First-principles data

gas-phase ligand-exchange reaction GaH(CH₃)₂ + AlH₃ → GaH₂(CH₃) + AlH₂(CH₃) by r²SCAN-D4//ωB97X-D3(BJ) (remark: not checked against measurements) → transition-state enthalpy at 298 K (relative to the separated reactants, singlet path, step 2 of 2) -67.3 kJ/mol
self-supporting (011)-cut sheet of orthorhombic HfO₂ (polar space group Pmn2_1, No. 31) made up of 5 layers of cations, indexed on a 3.4 × 5.1 × 3.8 Å cell, at -1.5% biaxial strain, bare, faces named by its polarization as cut by r²SCAN+rVV10 (remark: not checked against measurements; the film left that phase as it relaxed, and what it became depends on the search) → excess stress per face along the cell's 6.71 Å edge (positive if tensile) 5.61 N/m, excess stress per face perpendicular to the cell's 6.71 Å edge (positive if tensile) 0.17 N/m, magnitude of the shear excess stress per face along the cell's 6.71 Å edge 1.83 N/m
elementary step CH₃I* → CH₃* + I* on the Al/Cu-terminated θ-CuAl₂(101) surface by RPBE//rev-vdW-DF2 (remark: not checked against measurements) → reaction energy (each species adsorbed separately) -1.56 eV
4H-SiC, Al substitutional on Si neighboring a Be substitutional on Si, 4H polytype, charge 0, spin 1/2, on the hexagonal site of Si and the quasi-cubic site of Si, about Cs symmetry, nucleus: Si with 4 C at 1.87 to 1.90 Å, 1.87 Å from the atom with the most spin, mean of 2 alike, the lower in isotropic coupling's size of 2 such by PBEsol on HSE06 geometries (remark: the ground state is unsure; a mean over unlike nuclei or directions; may be spin-contaminated; the isotropic part lacks core polarization) → isotropic ²⁹Si hyperfine coupling a 6.78 MHz, axial ²⁹Si hyperfine coupling b (A∥ = a + 2b) -1.25 MHz
Ni/Si-terminated NiSi(010) with one Ni atom 0.1 Å below the surface replaced by Sc, Sc relaxes to an off-site position, axes chosen so that b < a < c by r²SCAN+rVV10 on rescaled rev-vdW-DF2 geometries (remark: the same calculation in rev-vdW-DF2 missed its lab check on pure metals; metastable, as a structure with a displaced host atom lies lower) → substitution energy (Sc taken from solid Sc, Ni returned to ferromagnetic solid Ni) -0.91 eV, segregation energy (from the like site 5.0 Å deep, negative if this site is favored) -3.13 eV
one Nb atom on free-standing monolayer 1H-WSe2 with a vacancy of one W and all its six Se neighbours, where it lands, in a periodic sheet of 74 atoms by r²SCAN+rVV10 → highest filled level relative to the vacuum (on the atom's side) -5.20 eV, lowest empty level relative to the vacuum (on the atom's side) -5.11 eV
N₂O* → N₂* + O* on Ir(111) precovered with 2.9 CH₂CHCH₂/nm², slab cell with a surface area of 1.03 nm² by RPBE//rev-vdW-DF2 (remark: the reactant is unbound in this method, so this means little) → activation barrier from the adsorbed reactant 0.04 eV
amorphous 3:2:1 indium-gallium-zinc oxide, O atom (bonded to 3 In and 1 Ga; 2.88 Å from the defect) at an O vacancy holding one H (charge +1; as H on metal; the missing O was bonded to 1 In, 1 Ga and 1 Zn; nearest metals Ga at 1.8 Å, In at 2.1 Å, Zn at 2.3 Å, Ga at 3.1 Å and In at 3.7 Å) by DFT (r2SCAN) (remark: not checked against measurements; a learned potential made the glass; without the cell's charged background, about 0.2 eV higher per unit of positive charge; with the core hole its sign may differ) → initial-state O 1s binding-energy shift (relative to its element's mean in the defect-free film) 0.74 eV, initial-state O 1s binding-energy shift (relative to the same atom without the defect) 0.20 eV
substitutional La on the Ti site in amorphous Ti₄₇N₃₃O₂₀, site-averaged by PBEsol on r²SCAN geometries (remark: not checked against measurements; a learned potential made the glass; only 1 site gave a value; sites were chosen for an easy hop of the host's atom) → binding energy to a neighbouring Ti vacancy (positive if they attract) 0.64 eV, barrier to hop into a neighbouring Ti vacancy 0.85 eV, activation energy of the vacancy hop relative to Ti's own (barrier difference less binding) -1.16 eV
an O vacancy near the interface of amorphous Al2O3 on monolayer WSe2, 5.5 Å into the amorphous Al2O3 from interface 2, at a site bonded to 3 Al by HSE06+D3(BJ) (remark: one site in one model; a metastable level; this method missed its lab check) → transition level above valence band of monolayer WSe2 (+1/0) 0.80 eV, transition level below conduction band of monolayer WSe2 (+1/0) 0.95 eV, transition level above valence band of amorphous Al2O3 (+1/0) 3.11 eV, transition level below conduction band of amorphous Al2O3 (+1/0) 2.33 eV
the gas-phase dissociative electron attachment e⁻ + Hf(NMe2)3(SMe) → Hf(NMe2)3 + SMe⁻ by ωB97M-V//ωB97X-D3(BJ) (remark: not checked against measurements) → thermochemical threshold energy at 0 K 2.34 eV
wurtzite AlN (space group P6₃mc, No. 186), Li substitutional on Al neighboring a Mg substitutional on Al, charge -1, spin 1, about Cs symmetry, nucleus: Al with 4 N at 1.84 to 1.90 Å, 3.87 Å from the atom with the most spin, mean of 2 alike by hybrid DFT (HSE06) (remark: the isotropic part lacks core polarization) → isotropic ²⁷Al hyperfine coupling a -13.3 MHz, axial ²⁷Al hyperfine coupling b (A∥ = a + 2b) 0.58 MHz
ordered Mg₀.₂₅Zn₀.₇₅Se (space group P4̄3m, No. 215), W substitutional on Mg, atomically ordered alloy by r²SCAN with HSE06 band edges → zero phonon line (hole capture at charge +1) 1.53 eV, relaxation energy (hole capture at charge +1) 0.43 eV, mean phonon energy (hole capture at charge +1) 21 meV, lower bound on the Huang Rhys factor (hole capture at charge +1) 20.4, classical barrier to nonradiative capture (hole capture at charge +1) 0.70 eV, emission width at 300 K (hole capture at charge +1) 0.36 eV
alpha-BeO, Cr interstitial by hybrid DFT (HSE06) → distance from the Cr atom to its nearest neighbour, O (charge +3) 1.88 Å, distance from the Cr atom to its nearest neighbour, O (charge +2) 1.91 Å, distance from the Cr atom to its nearest neighbour, O (charge +1) 1.97 Å, distance from the Cr atom to its nearest neighbour, Be (charge -3) 1.79 Å, distance from the Cr atom to its nearest neighbour, Be (charge -4) 2.01 Å
V_OH defect (one H inside an O vacancy) in a-Al-Sn-Zn-O with Al:Sn:Zn = 1:2:4, mean over sites, EF = E_CBM, vs. ½O₂ and ½H₂ by DFT (r2SCAN) (remark: a learned potential made the glass; not checked against measurements) → formation energy (charge +1) 2.90 eV
Cl_i in a-Ga-Zn-O (Ga:Zn = 1:2), electron chemical potential at the CBM, ½Cl₂ as the reservoir by HSE06 (relaxed in HSE06) (remark: a learned potential made the glass; not checked against measurements) → standard deviation over sites of the formation energy (charge -1) 0.30 eV
amorphous In₂O₃, In atom (bonded to 6 O at 2.05 to 2.46 Å), quenched, defect-free, sample ID 7 by DFT (r2SCAN) (remark: such values missed their lab check, which had only other elements; a learned potential made the glass; the sign means little, as η is near 1) → quadrupole coupling C_Q of ¹¹⁵In 115 MHz, field-gradient asymmetry η 0.98
anatase TiO₂ (space group I4₁/amd, No. 141), Ni substitutional on Ti, total magnetization (μB): 0 for q = 0, 1 for q = -1 by HISS (remark: the same atoms are lower as another defect; the host also self-traps holes; such barriers missed their lab check, and real ones can be far lower) → classical capture barrier from the configuration-coordinate curves (hole capture at charge -1) 0.02 eV, Marcus capture barrier (hole capture at charge -1) 0.01 eV
β-Si₃N₄(101̄0) (bare, then 2 N exchanged for 3 O, 3.0/nm²), recoil ejection of SiO from the surface, E_kick = 13.9 eV away from the surface along its normal, on SiO as a whole incl. bridging ligands, single run, 2 Si-N, 1 Si-O and 1 O-Si anchoring bonds, Si 0.88 Å below the topmost atom, 1.32 nm² cell, 0 K, fragment tracked as kicked atoms with attached ligands, dissociated ones removed by r²SCAN molecular dynamics → kinetic energy of the departing fragment along the normal (at 7.15 fs) 10.72 eV, kinetic energy of the departing fragment along the normal (at 15.75 fs) 6.25 eV, kinetic energy of the departing fragment along the normal (at 27.02 fs) 3.11 eV, kinetic energy of the departing fragment along the normal (at 43.82 fs) 1.66 eV, kinetic energy of the departing fragment along the normal (at 63.62 fs) 1.03 eV, kinetic energy of the departing fragment along the normal (at 86.82 fs) 1.14 eV
HfSiO₄ (space group I4₁/amd, No. 141), Si-on-Hf antisite neighboring an O-site vacancy, charge +1, spin 1/2, about Cs symmetry, nucleus: O with 1 Si at 1.63 Å and 2 Hf at 2.09 to 2.31 Å, 3.27 Å from the atom with the most spin, mean of 2 alike by PBEsol on HSE06 geometries (remark: this charge is never the stable one; the sign means little, as η is near 1) → quadrupole coupling eQVzz/h of ¹⁷O -2.64 MHz
the aqueous cleavage of the Si-O bond of Si(OH)3-OAl(OH)2(H2O) (a cluster model of a silicate of Al) by water (helped by H3PO4), 3 further explicit waters, etchant at 1 mol/L, associative path by LC-ωPBE-D3(BJ)/SMD//B3LYP-D4 (remark: this method missed its lab check; the change with temperature is unreliable; the metal has fewer neighbors than in many solids, so may react far more easily than its film; the metal may hold too few waters; forms with a further bridge, which can be much lower, were left out) → log10 of the Eyring rate per bond in s⁻¹ (80 °C, 1 mol/L of etchant) 0.9, log10 of the Eyring rate per bond in s⁻¹ (160 °C, 1 mol/L of etchant) 2.9
the reaction AlH2(N(CH3)3)* → AlH2* + N(CH3)3* on Al/Ru-terminated RuAl(110) by harmonic transition-state theory on RPBE//rev-vdW-DF2 → log10 of the forward rate constant in s⁻¹ (200 °C) -6.9, log10 of the forward rate constant in s⁻¹ (300 °C) -3.5, log10 of the forward rate constant in s⁻¹ (400 °C) -1.1, log10 of the backward rate constant in s⁻¹ (300 °C, per site at unit coverages) 2.6
GaSb (space group F4̄3m, No. 216), pure shear stress on the (001) plane in the [110] direction by DFT (r2SCAN) → strain normal to the plane (at 21% shear strain) 3.4 %, strain normal to the plane (at 24.5% shear strain) 4.3 %, strain normal to the plane (at 28% shear strain) 5.2 %, strain normal to the plane (at 31.5% shear strain) 6.1 %, strain normal to the plane (at 35% shear strain) 6.6 %
clean Al(111) surface, C atom (bonded to 3 H and N; one of 8 alike) of intact adsorbed Zr(NMe2)4, surface coverage 0.91 nm⁻² by PBEsol ΔSCF on r²SCAN+rVV10 geometries (remark: not checked against measurements) → core-level C 1s binding-energy shift (relative to C bonded to 3 H and N in gaseous Zr(NMe2)4, a mean over 8 such atoms, after adding the adsorbate-free surface's work function) -1.02 eV